First-principles data

Task: estimate the HISS result for oxygen vacancy near the a-HfO2/a-Al2O3 interface (in the amorphous Al2O3, 0.9 Å away from interface 1) (remark: one site in one model; a metastable level in HSE06; a lower structure may be missing; the same calculation in HSE06 missed its lab check).
Answer: (+2/+1) charge transition level above the VBM of amorphous HfO2 4.61 eV

Task: estimate the rev-vdW-DF2//r2SCAN+rVV10 result for the reaction SiH2Cl2(g) → SiH2Cl* + Cl* (dissociative adsorption; SiH2Cl goes to the Ga adatom and Cl to the Ga rest atom) at an adatom and the nearest rest atom (bare Ga and bare Ga) on GaN (0001) surface, 2×2, Ga adatoms, otherwise adsorbate-free (in-plane supercell area 1.05 nm²) (remark: r2SCAN+rVV10 missed its lab check on barriers).
Answer: energy barrier measured from the adsorbed state 0.09 eV, ETS relative to separated reactants -0.43 eV and effective energy barrier (largest climb from any state to any later state on the path) 0.09 eV

Task: estimate the HISS result for a near-interfacial C_i defect in the SiO2-on-4H-SiC(11-20) structure (4H-SiC, 0.7 Å in from interface 2, coordinated by 1 C and 3 Si when charged +2 and by 1 C and 3 Si when charged -2) (remark: one site in one model; includes a wider rearrangement of the stack; the defect moves or rebonds away from this site; not converged with the cell's size; the same calculation in HSE06 missed its lab check).
Answer: spacing of the (q/q−1) and (q+1/q) charge transition levels, U_eff = ε(q/q−1) − ε(q+1/q), at q = -1 -0.72 eV

Q: What does rev-vdW-DF2 give for an adlayer of vtms on Al/Cu-terminated θ-CuAl2(101) (1.88 nm² cell, vtms: vinyltrimethylsilane, SiC5H12) (remark: not checked against measurements; the surface itself rearranges)?
A: The adsorption energy per adsorbate averaged over the adlayer, 3.2 per square nanometre, negative if bound is -0.61 eV.

Q: What does r2SCAN+rVV10 give for the band of the O-H stretch of weakly hydrogen-bonded OH bonded to Si (the higher in wavenumber of 2 such; one mode per cell) at the reacting site before the step O-H* + Ir(MeCp)(chd) → O-Ir(chd)* + MeCpH (chd = 1,3-cyclohexadiene) on α-cristobalite SiO2(101) with 4.9 single silanols per nm² (1.6 nm² cell) (remark: such values missed their lab check in r2SCAN+rVV10; rough for a hydrogen-bonded group)?
A: The ν_anh (Morse estimate) is 3582 cm⁻¹.

Q: What does rev-vdW-DF2 give for Ir(CH2CHCHCH2)Cp adsorbed on Ir(111) precovered with 5.6 CO per nm² (slab cell with a surface area of 1.61 nm²)?
A: The shortest C-Ir distance (adsorbate C, surface Ir) is 2.28 Å, the maximum Ir–C bond distance in the adsorbate is 2.33 Å and the maximum C-C bond length within the adsorbate is 1.48 Å.

Q: What does r²SCAN give for an O atom (bonded to 1 Ga and 3 Zn; 3.16 Å from the defect) at an O vacancy (charge +2; the missing O was bonded to 2 Ga and 1 Zn; nearest metals Ga at 2.0 Å, Zn at 2.5 Å, Zn at 3.1 Å, Ga at 3.2 Å and Zn at 3.4 Å) in amorphous oxide with a metal composition of In:Ga:Zn = 1:3:6 (remark: not checked against measurements; a learned potential made the glass; includes a lasting rearrangement of the glass; without the cell's charged background, about 0.2 eV higher per unit of positive charge; with the core hole its sign may differ)?
A: The initial-state ΔBE(O 1s) vs. the O mean in the defect-free film is 0.77 eV and the initial-state ΔBE(O 1s) vs. the same atom without the defect is 0.38 eV.

Q: What does r2SCAN ΔSCF on r2SCAN+rVV10 geometries give for an F atom (bonded to Cl; F-Cl 1.65 Å) of intact adsorbed ClF3 on amorphous HfO2 with 6.7 F atoms/nm² (adsorbed at an areal density of 0.84/nm²) (remark: its lab check passed, but had no case like this; one small patch, and a learned potential made the glass; the surface is metastable, as it has a lower form; partly dissociated, with a bond stretched by over 18%; at best metastable, as a reacted form is lower; less sure, as electrons probably drifted into a level that the hole pulls down)?
A: The F 1s BE (vs. E_vac of the adsorbate-free surface, one-point calibration to experiment) is 691.50 eV.

Q: What does HSE06 on r2SCAN geometries give for a Ga atom (bonded to 4 O; 3.48 Å from the defect) at interstitial H (charge -1; as H on metal; nearest metals Ga at 1.5 Å, In at 2.5 Å, Ga at 2.8 Å, Ga at 2.9 Å and Ga at 3.2 Å) in amorphous oxide of In and Ga in the atomic ratio 1:5 (remark: such values missed their lab check; a learned potential made the glass; usually not the lowest form at this charge)?
A: The ⁷¹Ga quadrupolar coupling constant C_Q is 12.1 MHz.

Q: What does HSE06 on r2SCAN geometries give for an O atom (bonded to 4 Zn; 3.23 Å from the defect) at an O vacancy (charge 0; the missing O was bonded to 1 Ga and 3 Zn; nearest metals Ga at 1.5 Å, Zn at 1.6 Å, Zn at 2.7 Å, Zn at 2.8 Å and Zn at 3.1 Å) in amorphous oxide of Ga and Zn in the atomic ratio 1:5 (remark: such values missed their lab check; a learned potential made the glass)?
A: The electric quadrupole coupling constant C_Q of the O-17 nucleus is -1.77 MHz.

Task: estimate the PBEsol result for a single Pd adatom on bare AlN(10-10) (remark: the same calculation in r2SCAN+rVV10 missed its lab check on barriers).
Answer: hopping barrier along the easiest diffusion direction 0.443 eV and adatom migration barrier for hopping in the second most favourable direction 0.847 eV

Task: estimate the ωB97M-V/C-PCM//B3LYP-D4 result for Si(SiH3)3-Cl + HF2⁻ (Si-Cl cleavage in water, cluster model of halogen-etched Si) (extra explicit waters: 2, etchant: 1 M, mechanism: associative) (remark: this method missed its lab check).
Answer: ΔG of the reactant complex vs. separated reactants (25 °C) 18.7 kJ mol⁻¹, G_rel of the intermediate (adduct, 25 °C, separated reactants as reference) -18.6 kJ mol⁻¹ and Gibbs energy ΔG of the post-reactive complex relative to the reactants at infinite separation (25 °C) -25.2 kJ mol⁻¹